| compound | symmetry | case | method | remark | surface energy [J/m2] |
|---|---|---|---|---|---|
| aluminum orthoarsenate | Cmmm | (100) facet, slab thickness = 12.0 Å | HSE12 | doubtful: it includes the strain energy of another functional's geometry | 2.8 |
| W2Mo3 | I4/mmm | (110) surface, 8.9 Å film | r2SCAN+SOC | - | 3.2 |
| Ga2ZnAu2La | P-3m1 | (11-20) facet, slab thickness = 6.6 Å | HSEsol | doubtful: it includes the strain energy of another functional's geometry | 1.2 |
| PtCu3 | P63/mmc | (0001) surface, 8.4 Å film | MEAM (force field) | - | 1.4 |
| Pt2CoFe2Mn | P4mm | (110) facet, slab thickness = 5.6 Å | GGA-PBEsol | - | 2.6 |
| SnZn2Sc2 | P4/mbm | (100) facet, slab thickness = 6.8 Å | LDA | doubtful: it includes the strain energy of another functional's geometry | 1.4 |
| Mo3W2Ta3 | Immm | (010) facet, slab thickness = 11.2 Å | LDA | doubtful: it includes the strain energy of another functional's geometry | 3.5 |
| InZnScMg | F-43m | (110) facet, slab thickness = 12.0 Å | GGA-PBEsol | - | 1.0 |
| PdNi2Sn4 | C2/m | (001) surface, 5.1 Å film | LDA | doubtful: it includes the strain energy of another functional's geometry | 1.3 |
| Ru4NbTi3 | P4/mmm | (110) facet, slab thickness = 8.7 Å | r2SCAN+rVV10 | - | 2.9 |
| wurtzite lithium bromide | - | (10-10) facet, slab thickness = 7.2 Å | PET-OMAD-S (machine-learned potential) | - | 0.2 |
| Zn5Au2Co | I4/mmm | (100) facet, slab thickness = 7.9 Å | r²SCAN | - | 1.2 |
| SrH4N2 | I41/amd | (110) facet, slab thickness = 5.8 Å | LDA | doubtful: it includes the strain energy of another functional's geometry | 0.5 |
| Pd5Pt4Ge4 | I4/m | (101) facet, slab thickness = 3.7 Å | PET-OMat-S (machine-learned potential) | - | 1.2 |
| Ti4CO | I41md | (110) facet, slab thickness = 4.9 Å | GGA-PBEsol | - | 2.8 |
| AgMg2Sr | Cmcm | (001) facet, slab thickness = 4.2 Å | GGA-PBEsol | - | 0.8 |